First-principles data

Formula	Space group	Case	Theory	Remark	Binding-energy shift of the Al 2p photoemission peak from its position in the defect-free material [eV]	Initial-state contribution to the Al 2p core-level shift relative to the perfect crystal [eV]	Screening contribution to the Al 2p binding-energy shift with respect to the pristine crystal [eV]
α-Al2O3	R-3c	C on O's site next to Si on Al's site, charge -1, atom: Al with 1 C at 1.86 Å and 5 O at 1.89 to 2.06 Å, 1.9 Å from the defect	r2SCAN ΔSCF	such values missed their lab check, which had only other elements	-1.76	-1.51	-0.25